DFT results

- Mn5Fe [Cm], +1.6% biaxial strain in the (100) plane: HSEsol calculated bandgap 0.0 eV
- WB4 [Immm], +3.38% shear strain between [100] and [010]: hybrid DFT (HSE06) calculated bandgap 0.0 eV
- Li2HPS4 [P1], -2% uniaxial strain along [100]: PBEsol+D3 calculated bandgap 2.5 eV
- MnH2 (manganese dihydride) [I4/mmm], P = 10 GPa: hybrid DFT (HSE06) (remark: not the ground state) calculated bandgap 0.0 eV
- La3Pt2N3P2 [I4/mmm]: hybrid DFT (HSE06) calculated bandgap 0.0 eV
- ordered HgS0.25Se0.75 [C2/m]: hybrid DFT (HSE06) calculated bandgap 0.0 eV
- Mg2Cd4Se2S3Te [Cm]: evGW@r2SCAN calculated bandgap 2.4 eV
- Ir5Ni [P4/mmm], at the lattice parameters of Ir5Pt: GAM calculated bandgap 0.0 eV
- ordered Cd2PdGa0.5Al0.5 [P-6m2], (0001) in-plane biaxial strain of -2.4%: r2SCAN+rVV10 calculated bandgap 0.0 eV
- CrHfF6 [I4/mmm], antiferromagnetic order between adjacent (101) planes: HSEsol calculated bandgap 4.0 eV
- ordered K0.5Na0.5TlCl4 [I-4], uniaxial strain ε = -2% along [100]: hybrid DFT (HSE06) calculated bandgap 3.5 eV
- NiAu [Pm-3m], at the lattice parameters of PdAu: WC calculated bandgap 0.0 eV
- MgHf2N [R3m]: DFT (PBEsol) calculated bandgap 0.0 eV
- Al2NP [Pmn21]: hybrid DFT (HSE06) calculated bandgap 1.0 eV
- Mg2RuH6 [Fm-3m], P = 3 GPa: hybrid DFT (HSE06) calculated bandgap 4.6 eV
- EuPd5 [P6/mmm], on the lattice of EuNi5: DFT (PBEsol) calculated bandgap 0.0 eV
- Al2TeO6 [P-31m], +3% equibiaxial strain in (11-20), other strain components zero: HSE03 calculated bandgap 2.8 eV
- Na2La2BiCl5 [I4/mmm]: PBE0 calculated bandgap 1.1 eV
- Ag2GeSSe2 [Cmc21], (001) in-plane biaxial strain of +1.2%: DFT (r2SCAN) calculated bandgap 0.5 eV
- MoAs2 [Cmc21], +2% biaxial strain in the (001) plane, other dimensions held: r2SCAN-L calculated bandgap 0.0 eV [lab value: unstrained MoAs2 (C2/m): band gap 0 eV (a metal, no gap)]
- Fe3Pt2Ni [P3m1]: hybrid DFT (HSE06) calculated bandgap 0.0 eV
- Fe6PtNi2 [P-3m1]: HISS (remark: doubtful: it relaxed to a cell whose proportions differ from the given one's by over 8%) calculated bandgap 0.0 eV
- Sb2S7 [P-1]: r2SCAN+rVV10 calculated bandgap 1.3 eV
- Ga4NAs3 [Pmm2]: hybrid DFT (HSE06) calculated bandgap 0.0 eV
- In2HfBr2I4 [C2/m], +3% equibiaxial strain in (100), other strain components zero: HSE12s calculated bandgap 2.8 eV
- InSb (indium antimonide) [Cmcm]: TM (remark: doubtful: it relaxed to a cell whose proportions differ from the given one's by over 8%) calculated bandgap 0.0 eV [lab value: InSb (zincblende, F-43m): band gap 0.18 eV (298 K)]
- CoPtBr6 [C2/m], spin-polarized, FM: hybrid DFT (HSE06) calculated bandgap 2.1 eV
- KTaO3 (potassium tantalate) [R-3]: hybrid DFT (HSE06) calculated bandgap 6.1 eV [lab value: KTaO3 (Pm-3m): band gap 3.5 eV (n-type)]
- MoNi7 [P-6m2]: hybrid DFT (HSE06) calculated bandgap 0.0 eV
- SnCd2S2Se [I4mm], (110) in-plane biaxial strain of -0.75%: hybrid DFT (HSE06) calculated bandgap 0.0 eV
- InGa2NAs2 [P3m1]: DFT (PBEsol) calculated bandgap 0.0 eV
- Zr2WTi2C5 [R3m], uniaxial ε_[0001] = +2%, ε⊥ = 0: AM05 calculated bandgap 0.0 eV